Simulation summary

Crystal  Symmetry  System  Functional  Remark  Result
Mg1 Pd3 Sc2  No. 123  -  PBEsol+DMFT  -  theoretical energy band gap 0.0 eV
Al2 Ni1 Ru1  No. 65  -  PBEsol  -  room-temperature resistivity 7 uOhm cm
omega-phase titanium  -  -  LDA  -  softest optical mode frequency at q = 0 (negative if unstable) 131.7 cm-1
Al1 La1 Zn1  No. 44  +2% biaxial strain in the (001) plane  PBEsol  without LO-TO splitting  highest-frequency Γ mode without LO–TO splitting 267 cm-1
β-indium monoselenide  No. 194  +1% uniaxial strain along [11-20]  LDA  -  softest optical mode frequency at q = 0 (negative if unstable) 15.24 cm-1
Ga4 Sr3  No. 71  -  PBEsol  -  softest optical mode frequency at q = 0 (negative if unstable) 55.96 cm-1
Ca1 Pb1 Sr2 Te4  No. 10  +1.5% uniaxial strain along [001]  HSE06  -  softest optical mode frequency at q = 0 (negative if unstable) 41.18 cm-1
In2Ga3BN6  Pmm2  -  r2SCAN  -  hole effective mass mh* harmonically averaged over directions 0.363 m0